| Compound | Space group | Method | Average DOS within approximately ±0.4 eV of the Fermi level [states/eV per atom] |
|---|---|---|---|
| L12 Pt3Ag | Pm-3m | r²SCAN-L | 0.857 |